At the HISS level, CoV [Pm-3m] shows a calculated band gap Eg of 0.00 eV. According to DFT-LDA, RbK2P [Fm-3m] (remark: without LO-TO splitting) has a highest optical phonon frequency at Γ of 147 cm^-1. At the PET-OMat-S (machine-learned potential) level, InNiTi [P63/mmc] shows a Hill shear modulus of 40.01 GPa, a Hill-averaged Young's modulus of 107.8 GPa, a C11 of 190.9 GPa, a C12 of 128.8 GPa, a C13 of 64.85 GPa and a C33 of 177.5 GPa. At the HSE06 hybrid DFT level, CsH2PtRb [R3m] shows a calculated direct gap Eg,dir of 3.358 eV. At the r2SCAN meta-GGA level, CuRh2Al4 [Cmmm] shows an intrinsic resistivity at 300 K of 35.3 μΩ·cm. At the PET-OMat-S (machine-learned potential) level, Al6As5P [P-4m2] (at 4 GPa) shows an average lattice thermal conductivity at room temperature of 45.23 W/m·K, a κ_lat ⊥ c at room temperature of 48.89 W/m·K, a κL along the c axis at room temperature of 37.90 W/m·K and a κl,avg (300 K, no isotope scattering) of 45.23 W/m·K. According to revTPSS, LuN3Y2 [Imm2] (remark: doubtful: it includes the strain energy of another functional's geometry) has a formation energy from the elements of -1.55 eV atom⁻¹. According to GGA-PBEsol, AlBGa4N6 [R3] (+2% uniaxial strain along [0001]) has an elastic strain energy of 4.592 meV atom⁻¹ and an applied uniaxial stress (σ > 0 for tension) of 7.250 GPa.